With DFT-PBEsol, we obtain for tetragonal TiSnSi2O8 (P-4m2) a theoretical bandgap of 3.6 eV.
Calculations on InVTe4 (P21/m) (no spin) with PBE+D3(BJ) yield an a-axis length of 6.872 Å, a b-axis length of 3.603 Å, a unit-cell edge length c of 13.01 Å, a mass density of 7.100 g/cm3 and an average nearest-neighbour interatomic distance of 2.768 Å.
With MS2, we obtain for La2YLuO6 (Pm) (on the lattice of La2YScO6) an electron effective mass m* of 0.60 mₑ.
With DFT-PBEsol, we obtain for rhombohedral Co3NiCu (R3m) (uniaxial strain ε = -1.6% along [0001]) (remark: doubtful) a ⟨ε_⊥⟩ of 0.356 %.
Calculations on Na2Sr2CS (P-6) with HSE03 yield a theoretical minimum direct band gap of 0.427 eV.
With SevenNet-0 (machine-learned potential), we obtain for rhombohedral Mg5Zn3O8 (R3m) (+1% isotropic strain within the (0001) plane) a V/N of 10 Å^3/atom.
Calculations on tetragonal Pb3Sn2ZnS6 (P4mm) (1 GPa) with DFT-r2SCAN yield an a-axis length of 4.111 Å, a unit-cell edge length c of 17.33 Å, a mass density of 6.330 g/cm3, an average nearest-neighbour interatomic distance of 2.635 Å, a shortest Sn–X distance (X in the first shell) of 2.701 Å and a longest center-to-vertex distance in the Sn coordination polyhedron of 2.908 Å.
Calculations on rock-salt InN (-1.5% isotropic strain within the (001) plane) with MS2 (remark: doubtful: the gap is so narrow that the bands may be crossed or inverted) yield a theoretical minimum direct band gap of 0.949 eV. In experiments on unstrained InN (P63mc), the band gap is 0.68 eV (300 K, direct).
With DFT-PBEsol, we obtain for Ag5CuSn2 (Pmm2) (-3% biaxial strain in the (100) plane) an a-axis length of 4.884 Å, a b-axis length of 5.647 Å, a unit-cell edge length c of 4.947 Å, a mass density of 10.23 g/cm3, an average nearest-neighbour interatomic distance of 2.793 Å and a shortest Sn–X distance (X in the first shell) of 2.810 Å.
Calculations on Pt2CuAl (P4/mmm) (+3.6% uniaxial strain along [001]) with MACE-MPA-0 (machine-learned potential) (remark: without LO-TO splitting) yield a highest phonon wavenumber at q = 0 (without LO–TO splitting) of 233 cm⁻¹.
With DFT-r2SCAN, we obtain for trigonal AgCu6In5 (P3m1) an a-axis length of 3.086 Å, a unit-cell edge length c of 25.78 Å, a mass density of 8.303 g/cm3, an average nearest-neighbour interatomic distance of 2.621 Å, a shortest Ag–X distance (X in the first shell) of 2.667 Å and a longest center-to-vertex distance in the Ag coordination polyhedron of 3.086 Å.
With DFT-HSE06, we obtain for cubic Mg3SbH3 (Pm-3m) a theoretical bandgap of 2.2 eV.
Calculations on monoclinic K4P3I3 (Cm) with rev-vdW-DF2 (remark: doubtful) yield a direction-averaged hole mass m_h (harmonic mean) of 0.882 mₑ.
With DFT-PBEsol, we obtain for orthorhombic VNbO4 (Cmmm) ((001)-layered antiferromagnetic order) a maximum spin magnetic moment on a single atom of 1.031 μB and an energy relative to the solution obtained from ferromagnetic initial spins of 99.74 meV per V atom.
With DFT-PBE, we obtain for MgGa2P2 (R-3m) a theoretical bandgap of 0.0 eV.
Calculations on tetragonal La3Ta2N3O4 (I-4m2) (-2.25% axial strain along [110] at fixed cross-section) with DFT-r2SCAN yield an average nearest-neighbour interatomic distance of 2.159 Å, a shortest O–X distance (X in the first shell) of 2.005 Å and a longest center-to-vertex distance in the O coordination polyhedron of 2.320 Å.
Calculations on orthorhombic Ga2AlB3P6 (Amm2) with PBE+D3(BJ) yield a heat of formation of 0.5 eV/atom.
With DFT-r2SCAN, we obtain for monoclinic Si5GeN8 (Cc) (uniaxial strain ε = -1.6% along [100]) a V/N of 11 Å^3/atom.
Calculations on TiW2MoS8 (P3m1) (+3% uniaxial strain along [11-20]) with PBE+D3(BJ) yield a ⟨ε_⊥⟩ of -0.587 %.
Calculations on monoclinic GeC (Cm) with DFT-r2SCAN yield a theoretical bandgap of 0.0 eV.
With rSCAN, we obtain for monoclinic SnGeO2 (Cm) a theoretical bandgap of 1.9 eV.
Calculations on hexagonal WMoN2 (P6_3/mmc) (+1.5% isotropic strain within the (0001) plane) with DFT-PBE yield an a-axis length of 2.897 Å, a unit-cell edge length c of 11.43 Å, a mass density of 12.31 g/cm3, an average nearest-neighbour interatomic distance of 2.189 Å, a shortest N–X distance (X in the first shell) of 2.179 Å and a longest center-to-vertex distance in the N coordination polyhedron of 2.220 Å.
Calculations on tetragonal Nb2Se8I (I422) with PET-OMat-S (machine-learned potential) yield a softest optical mode frequency at q = 0 (negative if unstable) of 31.41 cm⁻¹.
With PET-OMat-S (machine-learned potential), we obtain for rhombohedral InGa2Al2N5 (R3m) an elastic constant C44 of 80.32 GPa, a Poisson's ratio (Voigt–Reuss–Hill average) of 0.254, an estimated Vickers hardness (empirical correlation) of 14.41 GPa, a v_L (polycrystal) of 7.471 km s⁻¹, a shear sound speed (polycrystalline) of 4.290 km s⁻¹ and a Debye temperature Θ_D from the average sound velocity of 617.6 K.
Calculations on triclinic YSc2AlN4 (P1) (ordered P1 structure with 58% unlike-atom pairs) with DFT-PBEsol yield a relative energy taking the Cm atomic ordering with 54% unlike-species pairs as zero of 26.42 meV atom⁻¹.
Calculations on ZrSiN2O (Cc) with DFT-PBE yield a heat of formation of -1.8 eV/atom.
Calculations on In2GaNAs2 (Imm2) with PET-OMat-S (machine-learned potential) (remark: without LO-TO splitting) yield a highest phonon wavenumber at q = 0 (without LO–TO splitting) of 471 cm⁻¹.
Calculations on trigonal Ba2HfZrSe6 (P-3m1) with SevenNet-l3i5 (machine-learned potential) (remark: without LO-TO splitting) yield a highest phonon wavenumber at q = 0 (without LO–TO splitting) of 234 cm⁻¹.
With RPBE, we obtain for trigonal Ge3C (P3m1) (-1.2% isotropic strain within the (10-10) plane) a density of states within about 0.2 eV of the Fermi energy of 0.096 states/eV per atom.
With DFT-PBE, we obtain for orthorhombic BeCd2SSe2 (Imm2) an a-axis length of 3.968 Å, a b-axis length of 12.27 Å, a unit-cell edge length c of 5.848 Å, a mass density of 4.943 g/cm3 and an average nearest-neighbour interatomic distance of 2.350 Å.
Calculations on tetragonal Y2Zr2O5Se2 (I4/mmm) (4 GPa) with DFT-r2SCAN yield an electron effective mass m* of 0.69 mₑ.
Calculations on ZnO (+5.4% shear, axes [0001] and [11-20]) with GW (G0W0@PBE) yield a theoretical minimum direct band gap of 1.577 eV. When unstrained ZnO (P63mc) is measured, the band gap is 3.3 eV (298 K).